Simulation summary

Crystal & Space group & Case & Method & Result \\
\hline
TaSi₂C₃ & Cm & Ta_Si[0] (site 3 of 4), calculated in a cell of 36 atoms & DFT-HSE06 & DOS within ~0.4 eV of EF 0.160 states/eV per atom \\
Sc₅YC₂ & C2/m & - & DFT-r2SCAN & DOS within ~0.4 eV of EF 0.972 states/eV per atom; Hill shear modulus 46.18 GPa; modulus of elasticity (Hill average) 113.9 GPa; mixing energy relative to Y₃C and Sc₃C in the Immm structure 20.92 meV atom⁻¹; VRH Poisson's ratio 0.233; vL (polycrystal) 6.221 km s⁻¹ \\
Ga₂ScLa & P4/mmm & La_Ga[0], calculated in a cell of 32 atoms & DFT-r2SCAN & DOS within ~0.4 eV of EF 0.669 states/eV per atom \\
NbMo₂TiSe₈ & Pmm2 & Te_Se (next to 1 Mo and 2 Ti), 1 in every 16 substituted & DFT-r2SCAN & DOS within ~0.4 eV of EF 0.569 states/eV per atom \\
NiPdCo₂ & P-6m2 & - & DFT-r2SCAN & DOS within ~0.4 eV of EF 0.945 states/eV per atom; spin polarisation of the electronic states near the Fermi level -69.26 %; largest local magnetic moment (spin contribution) 2.080 μB \\
Al₂Cu₂Ag₃ & R3m & Rh_Cu (next to 6 Ag and 6 Cu), 1 in every 8 substituted & DFT-r2SCAN & DOS within ~0.4 eV of EF 0.304 states/eV per atom \\
Ge₅Te₆ & C2/m & Hᵢ[0], calculated in a cell of 33 atoms & r2SCAN+rVV10 & DOS within ~0.4 eV of EF 0.390 states/eV per atom \\
Zr₄CN₃ & P-1 & Cl_C, 1 in every 4 substituted & DFT-r2SCAN & DOS within ~0.4 eV of EF 0.303 states/eV per atom \\